[DFT (r2SCAN)] cadmium tin zinc telluride (CdSnZn2Te4) (space group C2/m), +2% biaxial strain parallel to (010): lattice constant a = 14.35 Å, lattice constant b = 4.149 Å, lattice constant c = 7.406 Å, density = 6.672 g/cm³, mean distance to the nearest neighbour = 2.932 Å, shortest distance from Sn to its first shell of neighbours = 3.120 Å